DFT results

With r²SCAN, we obtain for a neutral Ti monovacancy in Ti25Pd27Sn26 (R3) (Ti-rich chemical potentials) an energy of formation of 2.66 eV. With r²SCAN, we obtain for Mo3Sn (P4/nmm) a cell volume per atom of 18.1 Å^3/atom. With r2SCAN, against HSE06's band edges, we obtain for S-site P in Tl3Ga9O2S13 (P-6) a deepest defect energy level (above the VBM or below the CBM, whichever is closer) of 0.82 eV and a dopant acceptor ionization energy EA − EV of 0.82 eV. With r²SCAN, we obtain for TiMoAl2Si2 (Amm2) a calculated density of 4.83 g/cc, an energy above the convex hull of competing phases of 118 meV/atom, an E_coh of 4.87 eV atom⁻¹ and a D(EF) of 0.25 per eV per atom. Calculations on SiC (P6_3mc) with HSE06+D3 yield a formation energy per atom of -0.35 eV atom⁻¹. Experiment gives SiC (β, cubic, F-43m) a formation enthalpy of -65.3 kJ/mol (298 K). Calculations on the (001) surface of SmCoGa5 (P4/mmm) (no spin) with r²SCAN yield a surface energy per unit area of 1.09 J m-2. Calculations on the (10-10) surface plane of NaPbBi7Si6O24 (P3) with r²SCAN (remark: may be polar) yield a surface energy per unit area of 0.66 J m-2. With HSE, we obtain for AgCuVO4 (Pnma) a theoretical band gap of 2.98 eV. With r2SCAN+U+rVV10, we obtain for Co(PO2Cl2)Cl·H2O (P2_1/c) a largest site-resolved magnetic moment of 2.58 μB, a spontaneous magnetization of 0.00 T and a min(E_non-FM) − EFM of -6 meV per magnetic atom. Calculations on Zn9Se8Cl2 (Pm) with HSE yield a theoretical minimum direct band gap of 2.46 eV. With r2SCAN+rVV10, we obtain for OsSiS (Pmn2_1) a cell volume per atom of 15.1 Å^3/atom. Calculations on the (210) surface plane of TiIrGe (Pnma) with r²SCAN yield an E_vac − EF of 4.57 eV.